DFT results

Formula	Case	Method	Remark	Result
AlN(0001), with three F for every four top Al atoms	etch step *AlF + HF(g) → *AlF-F + H (on 1 N) (HF splitting its H-F bond), at a site with one N that starts bonded to Al at 1.91, Al at 1.91, Al at 1.91 and Al at 1.91 Å, 1.00 nm² cell	RPBE//r2SCAN+rVV10	not checked against measurements; a higher saddle may lie on the way; the polar slab has an unscreened field; the saddle covers only a later part of the step; the saddle covers only part of the step	backward activation energy Ea,b 0.78 eV
otherwise H-covered Si(110)	reaction SiH3* + H* → SiH2* + H2(g) (elimination from an adsorbed fragment; the group's H leaves with the other site's H) at two bonded surface atoms (Ge-SiH3 and Ge-H), 1.25 nm² cell	HSE06-D3(BJ)//r2SCAN+rVV10 with a CCSD(T) cluster correction	not checked against measurements; may be too high, as the path was followed without spin; the path's product lies well above the lowest	Ea,rev (from adsorbed products) 0.38 eV
Ga dangling bond back-bonded to three N atoms near the Al2O3/Al0.25Ga0.75N(0001) interface	0.9 Å into the Al0.25Ga0.75N from interface 1, the Ga face, (0001), of Al0.25Ga0.75N against Al2O3, total charge 0, reaction: Ga• + HF → Ga-F + H	r2SCAN+rVV10	one path at one site in one model; the released atom ends up bonded, not free; not checked against measurements	energy of the transition state relative to the final state 0.62 eV
•Si≡C3 defect near the interface of SiO2 on polar-face 4H-SiC in model 3	0.6 Å into the 4H-SiC from interface 1, the Si face, (0001), of 4H-SiC against SiO2, total charge 0, reaction: Si• + H2 → Si-H + H	HISS	one path at one site in one model; the released atom ends up bonded, not free; the same calculation in HSE06 missed its lab check	energy of the transition state relative to the final state 2.61 eV
α-cristobalite SiO2(101) slab terminated by 4.9 single Si–OH groups per nm² of surface	etch step (*O)SiF3 + MeOH(g) → *OH + SiF3(OCH3)(g) (MeOH breaking the last Si-O back bond; once the site has reacted with 2 HF), 1.63 nm² cell	HSE06-D3(BJ)//r2SCAN+rVV10 with a CCSD(T) cluster correction	r2SCAN+rVV10 missed its lab check on barriers; a higher saddle may lie on the way; the saddle covers only a later part of the step; the saddle covers only part of the step	Ea,rev (from adsorbed products) 1.06 eV
near-interface oxygen vacancy in a-SiO2/a-InGaZnO4	1.6 Å into the amorphous SiO2 from interface 1, total charge +2, reaction: H in the O vacancy + H on a nearby anion → the vacancy + H2	HISS	one path at one site in one model; an end point may not be fully relaxed; may include a change elsewhere in the stack; more than one step, with one saddle converged; not checked against measurements	energy of the transition state relative to the final state 0.29 eV
β-phase Si3N4 (0001) surface functionalized with NH2 at 6.0 groups/nm² and NH at 6.0 groups/nm²	etch step (*N)2(*NH)SiBr + HF(g) + H2O(g) → (*N)2SiBrF···*NH2 + H2O(g) (HF adding across the Si-N back bond (to *NH), with H2O as the proton's relay), 1.50 nm² cell	r2SCAN+rVV10	this method missed its lab check on barriers; other bonds change too; the product isn't quite the equation's	Ea,rev (from adsorbed products) 2.29 eV
otherwise H-covered Ge(001)-2×1	reaction GeH4(g) → GeH3* + H* (dissociative adsorption; GeH3 goes to the Ge atom and H to the Sn atom) at the two atoms of one dimer (bare Ge and bare Sn), 2.56 nm² cell	rev-vdW-DF2//r2SCAN+rVV10	r2SCAN+rVV10 missed its lab check on barriers; other bonds change too; the product isn't quite the equation's	ΔE‡_rev 0.61 eV
Si dangling bond back-bonded to two Si and one O near the SiO2/Si(001) interface	1.2 Å into the Si from interface 1, total charge 0, reaction: Si• + NH3 → Si-NH2 + H	r2SCAN+rVV10	one path at one site in one model; the released atom ends up bonded, not free; an end point may not be fully relaxed; more than one step, with one saddle converged; the path dips below its end; not checked against measurements	energy of the transition state relative to the final state 0.59 eV
undercoordinated In with one dangling bond, two bonds to P and one to O near the interface of HfO2-capped, In-terminated InP(001)	0.9 Å into the InP from interface 2, the lower cation-terminated (001) face of InP against HfO2, total charge +1, reaction: In-H + H in a bond of the channel → bare In + H2	HISS	one path at one site in one model; the bonds that change differ from those named; the products have a lower arrangement; not checked against measurements	energy of the transition state relative to the final state 1.35 eV
Si(100)-(2×1):I with one I on each dimer atom	etch step (*Si)2(*SiI)SiI + I(g) → (*Si)2SiI2 + *SiI• (I• breaking the Si-Si dimer bond), 1.18 nm² cell	rev-vdW-DF2//r2SCAN+rVV10	r2SCAN+rVV10 missed its lab check on barriers; a higher saddle may lie on the way; a ligand bridges two atoms, which the equation doesn't show; includes the strain of a crowded layer; its electronic state is in doubt; semilocal DFT tends to lower or remove radicals' barriers; the saddle may be that of another motion	activation barrier in the reverse direction 0.13 eV
Ti(0001) with 7.6 F per nm² on its terrace	etch step *TiF + *F → TiF2(g) (the Ti is an adatom, and takes F from the terrace), 1.19 nm² cell	rev-vdW-DF2//r2SCAN+rVV10	not checked against measurements; its electronic state is in doubt; r2SCAN+rVV10's magnetism here may be an artefact	reverse activation barrier relative to the adsorbed products 0.22 eV
an As dangling bond (backed by one As, one Ga and one In) near the interface of Al2O3 on As-terminated In0.5Ga0.5As(001)	1.3 Å into the In0.5Ga0.5As from interface 1, the upper As-terminated (001) face of In0.5Ga0.5As against Al2O3, total charge +1, reaction: As-H + H in a bond of the channel → bare As + H2	HISS	one path at one site in one model; the bonds that change differ from those named; a lower spin state wasn't relaxed; not checked against measurements	energy of the transition state relative to the final state 0.88 eV
near-interface Ge dangling bond with three Ge back-bonds at GeO2/Ge(001)	0.9 Å into the Ge from interface 1, total charge 0, reaction: Ge• + H2 → Ge-H + H	r2SCAN+rVV10	one path at one site in one model; the end is hardly a minimum; not checked against measurements	energy of the transition state relative to the final state 0.01 eV; total-energy change from initial to final state 1.45 eV
N dangling bond bonded to three Ga in the Si3N4/GaN(1-100) interfacial region	1.0 Å into the GaN from interface 2, total charge 0, reaction: N• + H2 → N-H + H	HISS	one path at one site in one model; a doubtful saddle; no saddle lies above both ends; more than one step, with one saddle converged; not checked against measurements	energy of the transition state relative to the final state 1.14 eV
near-interface Si dangling bond with three Si back-bonds at Si2N2O/Si(001)	1.0 Å into the Si from interface 2, total charge +1, reaction: Si-H → bare Si + H in a nearby bond	r2SCAN	one path at one site in one model; the products have a lower arrangement; the same calculation in HSE06 missed its lab check	energy of the transition state relative to the final state 0.39 eV
near-interface Si dangling bond with three Si back-bonds at Al2O3/Si(001)	0.9 Å into the Si from interface 1, the upper (001) face of Si against Al2O3, total charge 0, reaction: Si-H → bare Si + H in a nearby bond	r2SCAN	one path at one site in one model; the products have a lower arrangement; the same calculation in HSE06 missed its lab check	energy of the transition state relative to the final state 0.46 eV; total-energy change from initial to final state 1.44 eV
O dangling bond (backed by one Si) near the interface of SiO2 on Si0.75Ge0.25(001) strained to Si	5.3 Å into the amorphous SiO2 from interface 1, total charge 0, reaction: O-H + H′2 → O-H′ + HH′	HISS	one path at one site in one model; the products have a lower arrangement; the same calculation in HSE06 missed its lab check	energy of the transition state relative to the final state 3.10 eV
near-interface oxygen vacancy in a-HfO2/a-In2O3	2.4 Å into the amorphous In2O3 from interface 1, total charge 0, reaction: the O vacancy + H2 → 2 H on its cations	HSE06	one path at one site in one model; a route with other bond changes is lower; an end point may not be fully relaxed; may include a change elsewhere in the stack; not checked against measurements	energy of the transition state relative to the final state 0.91 eV
α-phase Al2O3(0001) surface after hydroxylation, with an areal density of bridging OH of 15.3 nm⁻²	reaction O-H* + HfCl4 → O-HfCl3* + HCl (first ligand exchange), 1.37 nm² cell	RPBE//r2SCAN+rVV10	r2SCAN+rVV10 missed its lab check on barriers; other bonds change too	Ea,rev (from adsorbed products) 1.00 eV
normal Si-Si bond near the interface between SiO2 and Si0.5Ge0.5(001) strained to the Si lattice constant	1.6 Å into the Si0.5Ge0.5 from interface 1, total charge +1, reaction: Si-H-Si → Si-Si + H on a nearby anion	HSE06	one path at one site in one model; the products have a lower arrangement; not checked against measurements	energy of the transition state relative to the final state 0.89 eV; total-energy change from initial to final state 0.59 eV
regular O atom near the interface of amorphous Al2O3 on β-Ga2O3(-201)	5.4 Å into the amorphous Al2O3 from interface 2, total charge +1, reaction: O-H → H on another O, sought towards the channel's middle	HISS	one path at one site in one model; the products have a lower arrangement; not checked against measurements	energy of the transition state relative to the final state 0.19 eV
stepped 4H-SiC(000-1) surface with bilayer steps, H-terminated except at the reaction site	reaction SiH4(g) → SiH3* + H* (dissociative adsorption) at two neighbouring atoms of a step's edge (bare Si and bare Si), 2.62 nm² cell	r2SCAN+rVV10	this method missed its lab check on barriers; a barrierless path may exist; a spin crossing wasn't calculated; its electronic state is in doubt	ΔE‡_rev 2.72 eV
pristine anatase TiO2(101)	etch step *TiCl3 + HCl(g) → *TiCl3-Cl + H (on 1 O) (HCl splitting its H-Cl bond; once the site has reacted with 3 HCl), 1.16 nm² cell	ωB97M-V//r2SCAN+rVV10	not checked against measurements; a higher saddle may lie on the way; a lower path may exist; other bonds change too; the product isn't quite the equation's; the saddle covers only a later part of the step; the saddle covers only part of the step; the saddle may be that of another motion	activation barrier in the reverse direction 0.59 eV
an O vacancy near the interface of SiO2 on the polar faces of GaN	0.7 Å into the amorphous SiO2 from interface 1, the Ga face, (0001), of GaN against SiO2, total charge +2, reaction: H in the O vacancy + H on a nearby anion → the vacancy + H2	HSE06	one path at one site in one model; not checked against measurements	energy of the transition state relative to the final state 0.96 eV
dangling bond on an N atom bonded to two Si, near the Si3N4–Si(001) interface	3.1 Å into the amorphous Si3N4 from interface 1, total charge 0, reaction: N• + H2 → N-H + H	LC-ωPBE	one path at one site in one model; the products have a lower arrangement; not checked against measurements	energy of the transition state relative to the final state 0.80 eV
clean m-HfO2(001)	etch step CCl4(g) → CCl3 (near the surface, with no covalent bond to it) + Cl (on 2 Hf), where the CCl3 is held as a cation (CCl4 breaking its C-Cl bond), 1.06 nm² cell	RPBE//r2SCAN+rVV10	not checked against measurements; the product is barely a minimum; the surface is metastable, as it has a lower form	activation barrier in the reverse direction -0.03 eV
a Si dangling bond (backed by three Si) near the interface of HfO2/SiO2 on Si(001)	0.4 Å into the Si from interface 1, the upper (001) face of Si against SiO2, total charge 0, reaction: Si-H → bare Si + H in a nearby bond	RPBE	one path at one site in one model; the products have a lower arrangement; the same calculation in HSE06 missed its lab check	energy of the transition state relative to the final state 0.53 eV; total-energy change from initial to final state 1.76 eV
GaN(10-10) with all top-layer Ga and N atoms singly terminated by OH and H, respectively	etch step *Ga + *NH2 + HF(g) → *Ga-F + NH3(g) (HF turning NH2 into NH3; once the site has reacted with 1 HF), 0.99 nm² cell	HSE06-D3(BJ)//r2SCAN+rVV10	not checked against measurements; a higher saddle may lie on the way; the saddle covers only a later part of the step; the saddle covers only part of the step	Ea,rev (from adsorbed products) 1.03 eV
Si(001)/Si4O5N2 system	Si dangling bond (backed by three Si, a model of the Pb1 centre) near the interface, 1.0 Å into the Si from interface 2, total charge 0, reaction: Si-H → bare Si + H on a nearby anion	r2SCAN	one path at one site in one model; the end is hardly a minimum; the same calculation in HSE06 missed its lab check	energy of the transition state relative to the final state 0.01 eV; total-energy change from initial to final state 1.90 eV
dangling bond of N3≡Ga• type near the Si3N4 interface with both polar faces of Al0.25Ga0.75N	0.6 Å into the Al0.25Ga0.75N from interface 1, the metal face, (0001), of Al0.25Ga0.75N against Si3N4, total charge 0, reaction: Ga-H + HF → Ga-F + H2	r2SCAN	one path at one site in one model; the bonds that change differ from those named; a doubtful saddle; no saddle lies above both ends; not checked against measurements	energy of the transition state relative to the final state 2.52 eV
an O vacancy near the interface of amorphous Al2O3 on amorphous InGaZn4O7	1.4 Å into the amorphous InGaZn4O7 from interface 2, total charge 0, reaction: the O vacancy + H2 → 2 H on its cations	HSE06	one path at one site in one model; not checked against measurements	energy of the transition state relative to the final state 1.29 eV